Ti2NH3 (P-3m1) | r²SCAN | calculated E_g: 0.00 eV
La3H7 (P-3m1) | r²SCAN+rVV10 | calculated E_g: 0.00 eV
KTe2O6 (C2/m) | r²SCAN | calculated E_g: 1.66 eV
beryllium phosphorus nitride (Fd-3m) | HSE06 | calculated E_g: 5.02 eV
CuSnSbSe3 (Pmn2_1) | HSE06 | calculated E_g: 0.92 eV
Tl2CaZrS4 (C2/c) | HSE06 | calculated E_g: 1.85 eV
strontium iodide (Pnnm) | HSE06 | calculated E_g: 4.87 eV
BaSi2O5 (Pnma) | r²SCAN | calculated E_g: 5.50 eV
NbSe2I2 (C2/m) | DD-r²SCANH with spin-orbit coupling | calculated E_g: 2.02 eV
Rb4Ag2CdTe4 (Amm2) | HSE06 | calculated E_g: 1.34 eV
SrIrP (I41md) | r²SCAN | calculated E_g: 0.00 eV
Tl4AuTe2I (I4/mcm), NM calculation | r²SCAN+rVV10 | calculated E_g: 0.00 eV
CsRb3Ta4O12 (R3m) | HSE06 | calculated E_g: 4.10 eV
TlCrO2 (R-3m) | r²SCAN+U+rVV10 | calculated E_g: 0.00 eV
SrO2 (I4/mmm) | HSE06 | calculated E_g: 4.67 eV
Ba2IrH5 (I4mm) | HSE06 | calculated E_g: 0.79 eV
Ca2H3I (P-3m1) | DD-r²SCANH with spin-orbit coupling | calculated E_g: 3.14 eV
NaTl2Sn (Fm-3m) | r²SCAN | calculated E_g: 0.00 eV
NaCu3Te2 (R-3m) | HSE06 with spin-orbit coupling | calculated E_g: 0.77 eV
KSn(SO4)F (P-1) | HSE06 | calculated E_g: 4.79 eV
KAlH4 (P3) | r²SCAN | calculated E_g: 5.05 eV
LiSn2S4 (C2/m) | r²SCAN | calculated E_g: 0.00 eV
LiZr2TcIn2 (P4/mmm) | PBEsol | calculated E_g: 0.00 eV
Rb2CuTaSe4 (Fddd) | HSE06 | calculated E_g: 2.39 eV